DFT results

With r2SCAN meta-GGA, we obtain for CuAu-type NiPt a Young modulus of 262 GPa.
Calculations on Fe₁₁Ti₄O₂₀ (C2/c) with r²SCAN+U yield a Young modulus of 142 GPa.